{"formula": "low-density amorphous structure of InGaZnO4 at 5.24 grams per cubic centimetre", "case": "Zn atom (bonded to 4 O at 1.86 to 2.37 Å), defect-free, quenched sample 6", "xc": "DFT-r2SCAN", "remark": "such values missed their lab check; a learned potential made the glass", "C_Q (e²qQ/h) of ⁶⁷Zn [MHz]": 36.5, "quadrupolar asymmetry": 0.74}